Computed values

formula & case & theory & remark & energy required to remove the adatom from the surface to vacuum as a free atom [eV] \\
\hline
a single Mg adatom on Ru(0001), with a full layer of H in fcc hollows & unreacted with the surface & GGA-PBEsol & the same calculation in r2SCAN+rVV10 missed its lab check & 1.54 \\
single Ir adatom on bare C54-TiSi2(001) & allowing chemical reaction with the surface & r2SCAN+rVV10 & this method missed its lab check; may include a change of the surface itself; it reacts with the surface, and a lower structure may well be missing; the thin slab distorts; the surface is metastable, as it has a lower form & 9.65 \\
a single Sb adatom on bare rutile TiO2(110) & unreacted with the surface & r2SCAN+rVV10 & this method missed its lab check; depends on the slab's thickness & 1.30 \\
adsorbed Zn monomer on the half-monolayer (2×1) phase of O on W(110) (O in threefold hollow sites) & unreacted with the surface & RPBE & the same calculation in r2SCAN+rVV10 missed its lab check & 0.37 \\
isolated Re adatom on clean m-HfO₂(1̄11) & unreacted with the surface & rev-vdW-DF2 & the same calculation in r2SCAN+rVV10 missed its lab check; rests on an intact structure that is metastable against reacting with the surface & 2.19 \\
isolated Pd atom on a single MoSe₂ layer & unreacted with the surface & rev-vdW-DF2 & the same calculation in r2SCAN+rVV10 missed its lab check & 2.17 \\
a single Nb adatom on bare wurtzite ZnO(10-10) & unreacted with the surface & HSE06+D3(BJ)//r2SCAN+rVV10 & the same calculation in r2SCAN+rVV10 missed its lab check; rests on an intact structure that is metastable against reacting with the surface & 3.29 \\
single Re atom adsorbed on bare Si(100) in the p(2×2) asymmetric-dimer reconstruction & allowing chemical reaction with the surface & r2SCAN+rVV10 & this method missed its lab check; an atom lies within the surface; it reacts with the surface, and a lower structure may well be missing & 7.86 \\
a single Fe adatom on bare NiSi(010), in the setting Pnma, whose b is the shortest axis & including any reaction with the surface & RPBE & the same calculation in r2SCAN+rVV10 missed its lab check; it reacts with the surface, and a lower structure may well be missing; the thin slab distorts; the surface is metastable, as it has a lower form & 4.23 \\
a single Fe adatom on bare GaN(10-10) & unreacted with the surface & r2SCAN+rVV10 & this method missed its lab check; the intact adatom is only metastable & 2.87 \\
a single Pd adatom on bare ZrN(100) & unreacted with the surface & RPBE & the same calculation in r2SCAN+rVV10 missed its lab check & 2.36 \\
a single Sn adatom on bare TaC(100) & unreacted with the surface & RPBE & the same calculation in r2SCAN+rVV10 missed its lab check & 2.86 \\
Nb monomer on bare MgO(100) & unreacted with the surface & r2SCAN+rVV10 & this method missed its lab check & 1.66 \\
Nb_1 on Al(111) & unreacted with the surface & RPBE & the same calculation in r2SCAN+rVV10 missed its lab check & 3.60 \\
Cu monomer on bare IrO₂(110) & unreacted with the surface & r2SCAN+rVV10 & this method missed its lab check; may include a change of the surface itself; the thin slab distorts & 3.34 \\
a single Sn adatom on monolayer 1T-HfS2 & unreacted with the surface & r2SCAN+rVV10 & this method missed its lab check & 1.99 \\
isolated Ni atom on a single MoTe₂ layer & unreacted with the surface & GGA-PBEsol & the same calculation in r2SCAN+rVV10 missed its lab check; an atom lies within the surface & 4.58 \\
single Co adatom on α-cristobalite SiO2(101) with 2.4 OSiMe3 and 2.4 OH per nm² & unreacted with the surface & HSE06+D3(BJ)//r2SCAN+rVV10 & the same calculation in r2SCAN+rVV10 missed its lab check; may include a change of the surface itself; an atom lies within the surface & 0.59 \\
isolated Zn atom on a single WS₂ layer & unreacted with the surface & GGA-PBEsol & the same calculation in r2SCAN+rVV10 missed its lab check & 0.12 \\